Calculated properties

With GGA-PBEsol, we obtain for perovskite-type CaTiO3 in which lanthanum replaces 1 of the calcium atoms and aluminum replaces 1 of the titanium atoms in 8 formula units (a single unstressed quasi-random cell) (remark: not checked against measurements) an energy of formation from the perovskites, 0.875 CaTiO3 + 0.125 LaAlO3 of 25.4 meV per formula unit.